Simulation summary

| crystal | space group | case | method | result | experiment |
|---|---|---|---|---|---|
| NbPt3 | I4/mmm | - | DFT-r2SCAN | D_calc 17.98 g/cm^3; ⟨dNN⟩ 2.787 Å; unit-cell parameter a 3.941 Å; lattice parameter c 8.066 Å; mean Pt-site bond distance (CN = 12) 2.808 Å | - |
| La₃SiN | Cmcm, no. 63 | - | DFT-PBEsol | D_calc 6.444 g/cm^3; ⟨dNN⟩ 2.671 Å; unit-cell parameter a 3.883 Å; cell length b 12.24 Å; lattice parameter c 9.951 Å; mean La-site bond distance (CN = 2) 2.569 Å | - |
| CdZn3Se4 | I-42m | - | DFT-PBEsol | D_calc 5.459 g/cm^3; ⟨dNN⟩ 2.466 Å; unit-cell parameter a 5.754 Å; lattice parameter c 11.47 Å; mean Cd-site bond distance (CN = 4) 2.619 Å | - |
| Cs₄AsI | R3̄m, no. 166 | ordered, space group P2/m, 50% unlike pairs | DFT-r2SCAN | D_calc 3.437 g/cm^3; ⟨dNN⟩ 3.645 Å | - |
| Zn₂Si₂Bi₃Sb | C2, no. 5 | - | DFT-PBEsol | D_calc 6.614 g/cm^3; ⟨dNN⟩ 2.639 Å; unit-cell parameter a 13.67 Å; cell length b 6.221 Å; lattice parameter c 6.177 Å; conventional unit-cell parameter β 116.5 ° | - |
| Ba₂PbBr₃I₃ | P3, no. 143 | - | DFT-HSE06 | D_calc 5.611 g/cm^3; ⟨dNN⟩ 3.282 Å; unit-cell parameter a 8.613 Å; lattice parameter c 10.16 Å | - |
| cubic potassium hexachlorotellurate | Fm3̄m, no. 225 | - | DFT-PBEsol | D_calc 2.715 g/cm^3; ⟨dNN⟩ 2.762 Å; unit-cell parameter a 10.08 Å; mean K-site bond distance (CN = 12) 3.564 Å | a = 10.16 Å (K2PtCl6 type (J1_1)); K2TeCl6 (phase not stated): density 2.645 g/cm³ |
| Ag2Zn2AlGaSe6 | P1 | - | DFT-HSE06 | D_calc 5.202 g/cm^3; ⟨dNN⟩ 2.441 Å; unit-cell parameter a 7.096 Å; cell length b 7.100 Å; lattice parameter c 7.177 Å; mean Se-site bond distance (CN = 4) 2.517 Å | - |